Task: estimate the rev-vdW-DF2 result for a 3-atom Sn cluster on bare Si(100), with buckled dimers (p(2×2)) (lowest form found, unreacted with the surface) (remark: the same calculation in r2SCAN+rVV10 missed its lab check; may include a change of the surface itself).
Answer: E_b/n relative to isolated adatoms (positive = attractive) 0.45 eV and E_(N−1) + E_1 − E_N (adsorbed clusters and isolated adatom) 0.66 eV

Task: estimate the r2SCAN result for C at the Σ5 (310)[001] symmetric tilt grain boundary in fcc Rh (interstitial, 4.38 solute atoms per nm²) (remark: the solute changed the boundary's structure).
Answer: smallest distance between an carbon atom and any rhodium atom 1.88 angstrom, QTAIM (Bader) atomic charge of the C solute -0.55 e and expansion normal to the boundary relative to the clean boundary 0.20 angstrom

Q: What does transition-state theory on rev-vdW-DF2//r²SCAN+rVV10 give for the reaction OH* + pyrrole → NC4H4* + H2O on SiOCH model surface of methylated a-SiO2 (2.8 Si-CH3/nm², 1.4 OH/nm²) (1.45 nm² cell, gas at 10 Pa) (remark: not checked against measurements; one patch of a glass that a learned potential made; the slab may have a lower form)?
A: The E_a for desorption of the gaseous product (Arrhenius, 250 °C) is 0.22 eV and the 250 °C desorption rate constant of the gaseous product, as log10(k/s⁻¹) is 12.5.

Q: What does r2SCAN give for an O atom (bonded to 1 In, 1 Ga and 1 Zn; 2.63 Å from the defect) at interstitial H (charge -1; as H on metal; nearest metals Ga at 1.6 Å, Zn at 1.8 Å, Zn at 2.9 Å, Ga at 3.1 Å and Zn at 3.5 Å) in a-InGaZnO4 (remark: not checked against measurements; a learned potential made the glass; usually not the lowest form at this charge; includes a lasting rearrangement of the glass; without the cell's charged background, about 0.2 eV higher per unit of positive charge; with the core hole its sign may differ)?
A: The O 1s binding energy shift without final-state effects, relative to the O average in the defect-free film is -0.10 eV and the initial-state contribution to the O 1s binding energy shift, referenced to the same atom with no defect present is 0.48 eV.

Task: estimate the r2SCAN result for a nitrogen atom occupying an oxygen lattice site next to a sulfur atom occupying an oxygen lattice site in zincite (OZn) (charge -1).
Answer: mean QTAIM charge q(Zn) of 2 atoms 3.6 Å from the centre of the defect 1.27 e, Bader charge of one O atom 3.6 Å from the defect center -1.28 e, Bader charge of one Zn atom 3.7 Å from the defect center 1.18 e, mean QTAIM charge q(O) of 4 atoms 4.3 Å from the centre of the defect -1.28 e and Bader charge of one O atom 4.9 Å from the defect center -1.28 e

Task: estimate the LDA result for (Lu, Ta)-codoped t-ZrO2 (P42/nmc) with dopants on 3.12% and 3.12% of cation sites, respectively (stress-free, one quasi-random Zr30LuTaO64 cell) (remark: not checked against measurements).
Answer: shortest pseudocubic lattice parameter 5.031 angstrom, b_pc (a_pc ≤ b_pc ≤ c_pc) 5.036 angstrom and longest pseudocubic lattice constant 5.111 angstrom

Task: estimate the ωB97M-V//ωB97X-D3(BJ) result for the gas-phase dissociation SiCl(OEt)⁺ → SiCl⁺ + OEt (remark: not checked against measurements; a structure keeps a stray imaginary mode).
Answer: dissociation energy at 0 K 2.91 eV

Task: estimate the ωB97M-V//ωB97X-D3(BJ) result for the gas-phase ion-pair formation e⁻ + AlHMe2 → AlMe2⁺ + H⁻ + e⁻ (remark: not checked against measurements).
Answer: thermochemical threshold at 0 K 8.92 eV

Q: What does LDA on r²SCAN+rVV10 geometries give for an unsupported r-HfO2(111) film (R3, 4 cation layers) (indexed on a 5.1 × 5.1 × 5.1 Å cell, bare, faces named by its polarization as cut) (remark: not checked against measurements)?
A: The bulk energy of the parent phase with respect to monoclinic P21/c bulk is 182.9 meV per cation.

Q: What does r2SCAN give for an O atom (bonded to 1 Ga and 2 Zn; 3.88 Å from the defect) at an O vacancy (charge +2; the missing O was bonded to 2 In and 2 Zn; nearest metals Zn at 2.0 Å, In at 2.4 Å, In at 2.4 Å, Zn at 3.0 Å and Ga at 3.4 Å) in amorphous mixed oxide of indium, gallium and zinc in the atomic proportions 1:1:2 (remark: not checked against measurements; a learned potential made the glass; includes a lasting rearrangement of the glass; without the cell's charged background, about 0.2 eV higher per unit of positive charge; with the core hole its sign may differ)?
A: The O 1s binding energy shift without final-state effects, relative to the O average in the defect-free film is -0.33 eV and the initial-state contribution to the O 1s binding energy shift, referenced to the same atom with no defect present is 0.08 eV.

Task: estimate the r²SCAN + one-dimensional multiphonon theory with HSE06 coupling result for a silver atom occupying a gallium lattice site in β-Ga2O3 (#12) (on the Ga site with 6 O neighbours at a mean 2.00 Å, net spin 1 μB at charge +1 and 2 μB at charge 0) (remark: other routes probably dominate; depends on where the coupling is taken; such values missed their lab check badly, and real capture can be far faster).
Answer: direct non-radiative multiphonon capture cross-section for electrons at 300 K, defect initially in charge state +1 9.5e-21 cm²

Task: estimate the a mean-field microkinetic model on RPBE//rev-vdW-DF2 (worse than guessing on published processes) result for the RhH(PF3)4/SiH2I2 thermal ALD process for RhSi on Si-terminated RhSi(011) (MnP type, b < a < c setting) (doses: 10 Pa for 2 s then 100 Pa for 10 s, with 5 s purges) (remark: this model missed its lab check; growth from the precursor alone may be false; no growth of RhSi; that may be false, as this functional puts deposition too far uphill).
Answer: net growth per cycle (GPC) of Rh at 100 °C 0.00 atoms/nm², net growth per cycle (GPC) of Si at 100 °C 0.00 atoms/nm², net growth per cycle (GPC) of Rh at 200 °C 0.00 atoms/nm², net growth per cycle (GPC) of Si at 200 °C 0.00 atoms/nm², net growth per cycle (GPC) of Rh at 300 °C 0.00 atoms/nm² and net growth per cycle (GPC) of Si at 300 °C 0.00 atoms/nm²

Task: estimate the transition-state theory on HSE06-D3(BJ)//r²SCAN+rVV10 result for the reaction [C2H5O]* + HfCl4 → Cl* + [C2H5O]HfCl3 at a full inhibitor layer of ethanol (bound by EtOH + OH* → C2H5O* + H2O; 5.6 per nm²), less one molecule per cell, on Cu2O(100) with 5.6 bridging OH/nm² (model of native copper oxide) (1.43 nm² cell, gas at 10 Pa) (remark: not checked against measurements; from a constrained structure, not a true saddle; in the adsorbed product the ligand only bridges to the surface; other bonds change too; with estimated vibrations).
Answer: base-10 logarithm of the per-site net rate in s⁻¹ at 150 °C, assuming no competing reactions 0.7, base-10 logarithm of the per-site net rate in s⁻¹ at 250 °C, assuming no competing reactions 0.6 and base-10 logarithm of the per-site net rate in s⁻¹ at 350 °C, assuming no competing reactions 0.5

Task: estimate the transition-state theory on ωB97M(2)//PBE0-D3(BJ) with Lindemann falloff result for the gas-phase reaction SiCl3OC(CH3)(CHC(CH3)(O)) → CH3C(O)CHCCH2 + SiCl3OH (remark: the same calculation in ωB97M-V missed its lab check on main-group rates).
Answer: log10 of the pressure-dependent rate constant in s⁻¹ at 300 °C and 100 Pa of N2 -13.5

Task: estimate the r²SCAN+rVV10 result for an inhibitor layer of 1,2-ethanedithiol (bound by ethanedithiol → C2H5S2* + ½ H2) on clean (111) surface of copper (1.48 nm² cell) (remark: this method missed its lab check on layers' densities and losses).
Answer: saturation coverage, until sites run out or further molecules gain over 1.2 eV less than the first 6.1 molecules per nm²

Q: What does HSE06 ΔSCF on r²SCAN+rVV10 geometries give for a C atom (bonded to 3 C) of intact adsorbed benzaldehyde on amorphous Al2O3 with 7.2 OH per nm² (coverage 0.90 per nm²) (remark: its lab check passed, but had no case like this; one small patch, and a learned potential made the glass; the surface is metastable, as it has a lower form; less sure, as electrons probably drifted into a level that the hole pulls down)?
A: The C 1s core ionization energy (relative to the vacuum level of the surface with no adsorbate, calibrated using one experimental peak) is 291.00 eV.

Q: What does r2SCAN give for an O atom (bonded to 4 In; 2.60 Å from the defect) at interstitial H (charge -1; as H on metal; nearest metals In at 1.8 Å, In at 2.0 Å, In at 2.2 Å, In at 3.0 Å and In at 3.4 Å) in a-In2O3 (remark: such values missed their lab check; a learned potential made the glass; usually not the lowest form at this charge; includes a lasting rearrangement of the glass)?
A: The NQCC C_Q for ¹⁷O is -1.22 MHz and the EFG asymmetry parameter η is 0.87.

Q: What does ωB97M-V/C-PCM//B3LYP-D4 give for the aqueous cleavage of the Si-Ge bond of SiH(SiH3)2-GeH3 (a cluster model of SiGe) by water (3 further explicit waters, in pure water, direct path with no adduct) (remark: this method missed its lab check; the change with temperature is unreliable; ωB97M-V's barriers for Ge and SiGe are far above those from measured etch rates)?
A: The common logarithm of the transition-state theory (TST) rate per bond per second in pure water at 80 °C is -9.5 and the common logarithm of the transition-state theory (TST) rate per bond per second in pure water at 160 °C is -6.8.

Q: What does DD-PBE0 + transition-state theory with r²SCAN prefactors give for oxygen vacancy in 3:2:1 amorphous In-Ga-Zn oxide (In:Ga:Zn cation ratio) (174-atom sample no. 6) (remark: a learned potential made the glass; not checked against measurements)?
A: The log₁₀(D / cm² s⁻¹) in charge state +2 at 100 °C is -19.9, the log₁₀(D / cm² s⁻¹) in charge state +2 at 200 °C is -15.5, the log₁₀(D / cm² s⁻¹) in charge state +2 at 300 °C is -12.7 and the log₁₀(D / cm² s⁻¹) in charge state +2 at 400 °C is -10.6.

Task: estimate the PBE0-D3(BJ)//ωB97X-D3(BJ) result for gaseous Hf(MeCp) (name: (methylcyclopentadienyl)hafnium) (remark: not checked against measurements).
Answer: vertical ionization energy 5.85 eV and EA (vertical) 0.35 eV

Q: What does binary-encounter-Bethe (BEB) theory on Hartree-Fock orbitals with an ωB97M-V threshold give for gaseous SiMe3(NiPr2) (name: (diisopropylamino)trimethylsilane) (remark: not checked against measurements)?
A: The electron-impact TICS at 8 eV is 0.0632 Å², the electron-impact TICS at 10 eV is 0.467 Å², the electron-impact TICS at 12 eV is 0.931 Å², the electron-impact TICS at 15 eV is 3.02 Å², the electron-impact TICS at 20 eV is 9.70 Å² and the electron-impact TICS at 30 eV is 19.6 Å².

Q: What does optB88-vdW//r²SCAN+rVV10 give for tetrakis(dimethylamido)hafnium adsorbed on a full inhibitor layer of (dimethylamino)trimethylsilane (bound by SiMe3(NMe2) + H* → SiC3H9* + C2H7N; 2.7 per nm²), less one molecule per cell, on a-WO3 with 4.1 OH/nm² (W native oxide model) (1.46 nm² cell) (remark: not checked against measurements; one patch of a glass that a learned potential made)?
A: The molecular ΔE_ads (negative for binding) is -1.04 eV.

Q: What does PBE0-D3(BJ)//ωB97X-D3(BJ) give for the gas-phase dissociative electron attachment e⁻ + SiHEt2 → SiHEt⁻ + C2H5 (remark: not checked against measurements)?
A: The thermochemical threshold at 0 K is 1.76 eV.

Task: estimate the rev-vdW-DF2 result for the reaction RuO(PhEt)* → RuO* + PhEt* on Ru(10-15) (PhEt: ethylbenzene) (remark: the barrier may be too low, as DFT didn't follow the whole path).
Answer: Ru-C bond length in the transition state (breaking bond) 2.66 angstrom, magnitude of the imaginary frequency at the transition state in the rigid-slab approximation 62 cm-1, net charge on the adsorbate at the saddle point (Bader partitioning) -0.87 e and ΔE_ZPE‡ for the forward reaction 0.00 eV

Task: estimate the ωB97M-V//ωB97X-D3(BJ) result for gaseous GeMe2Cl2 (name: dichlorodimethylgermane) (remark: not checked against measurements).
Answer: vertical ionization energy 10.68 eV, adiabatic IP 10.09 eV, adiabatic electron affinity (AEA) 0.65 eV and vertical detachment energy of the anion 2.69 eV

Q: What does LAK give for BaCuP (P63/mmc) (r2SCAN structure)?
A: The G/A (ballistic) across (0001) is 0.0365 ×10¹⁵ S/m², the G/A (ballistic) across (10-10) is 0.0567 ×10¹⁵ S/m², the G/A (ballistic) across (11-20) is 0.0567 ×10¹⁵ S/m² and the G/A (ballistic) across (10-11) is 0.0548 ×10¹⁵ S/m².

Q: What does ωB97M-V//ωB97X-D3(BJ) give for gaseous Ir(SiH3)(CO)2 (name: dicarbonyl(silyl)iridium) (remark: not checked against measurements)?
A: The vertical ionization energy is 8.34 eV, the adiabatic IP is 7.79 eV, the EA (vertical) is 1.57 eV, the adiabatic electron affinity (AEA) is 1.83 eV and the vertical detachment energy of the anion is 2.08 eV.

Task: estimate the ωB97M-V/C-PCM//B3LYP-D4 result for the aqueous cleavage of the Si-Ge bond of SiH(GeH3)2-GeH3 (a cluster model of SiGe) by water (3 further explicit waters, in pure water, associative path) (remark: this method missed its lab check; in ωB97M-V/SMD it lies below a neighboring minimum, so is no barrier from that side).
Answer: free energy of TS1 with respect to the isolated reactants at 25 °C (Si–O formation with 2 H transfers) 121.7 kJ/mol and ΔG of TS2 vs. separated reactants (Si–Ge cleavage, 25 °C) 132.9 kJ/mol

Task: estimate the r2SCAN result for ZrO2:Ga,Ta (6.25 and 6.25 cat%, respectively) in the monoclinic P21/c phase (stress-free, one quasi-random Zr28Ga2Ta2O64 cell) (remark: not checked against measurements).
Answer: shortest pseudocubic lattice parameter 5.130 angstrom, b_pc (a_pc ≤ b_pc ≤ c_pc) 5.172 angstrom and longest pseudocubic lattice constant 5.340 angstrom

Q: What does B2GP-PLYP-D3(BJ)//ωB97X-D3(BJ) give for the gas-phase dissociation NiF(dmamp) → NiF + dmamp (dmamp: 1-dimethylamino-2-methyl-2-propoxo) (remark: not checked against measurements)?
A: The bond dissociation energy (BDE) at 0 K is 4.41 eV.

Task: estimate the PBEsol result for barium-doped tetragonal HfO2 (space group P42/nmc) with Ba on 3.12% of its cation sites and compensating vacancies on 1.56% of its O sites (clamped to the polar phase's (111) plane at -1% biaxial strain, in its own lowest orientation, one quasi-random Hf31BaO63 cell) (remark: the same calculation in r2SCAN+rVV10 missed its lab check; the tetragonal cell is distorted, and is tetragonal only on average).
Answer: film energy relative to the polar orthorhombic phase (Pca2_1) film 44.2 meV per formula unit

Q: What does HSE06 on r²SCAN geometries give for a Ga atom (bonded to 4 O; 3.03 Å from the defect) at interstitial H (charge +1; as a hydroxyl; nearest metals In at 2.6 Å, Ga at 2.6 Å, In at 2.7 Å, Ga at 2.7 Å and Ga at 3.0 Å) in amorphous mixed oxide of indium, gallium and zinc in the atomic proportions 2:2:1 (remark: such values missed their lab check; a learned potential made the glass)?
A: The quadrupole interaction constant C_Q of the ⁷¹Ga nucleus is -9.9 MHz.